Computed values

Formula	Space group	Case	Theory	Result
magnesium zinc rhodium oxide MgZnRhO4	Imma, No. 74	substitutional aluminum on the zinc site (Al_Zn), 1/4 substitution	r2SCAN	ΔE_sub -4.40 eV
CsCl-type CoFe	-	substitutional scandium on the cobalt site (Sc_Co), dopant: Sc, 6.25%	PBEsol	density of states within about 0.4 eV of the Fermi energy 0.862 states/eV per atom; spin polarisation of the electronic states near the Fermi level -61.00 %; total spin magnetic moment of the cell 67.47 Bohr magnetons; maximum atom-resolved spin moment 2.717 Bohr magnetons
ordered W0.5Mo0.5Pt2	P4/mmm, No. 123	(110) facet, film thickness 7.8 Å	r2SCAN	mean nearest-neighbour distance 2.633 Å; extent of the slab's atomic coordinates along the surface normal 5.819 Å; minimum atomic pair distance r_min 2.559 Å
ordered Hg0.75Zn0.25Se0.5Te0.5	R3m, No. 160	(11-20) facet, film thickness 8.8 Å	AM05	electron affinity χ 4.09 eV
barium manganese iron arsenide BaMnFeAs2	I-4m2, No. 119	(100) facet, film thickness 3.9 Å	r2SCAN	mean nearest-neighbour distance 2.576 Å; extent of the slab's atomic coordinates along the surface normal 4.782 Å; minimum atomic pair distance r_min 2.334 Å
BaFeRhP2	I-4m2	(100) surface, 5.8 Å film	r2SCAN	theoretical VBM–CBM gap 0.00 eV
Na3ScF6	P21/c	(001) surface, 12.2 Å film	PBEsol	electron affinity χ 1.13 eV
cesium zinc arsenide Cs4ZnAs2	R-3m, No. 166	neutral vacant zinc site (Va_Zn), cell size N_atoms = 28	B3LYP	theoretical energy gap between occupied and unoccupied states 1.076 eV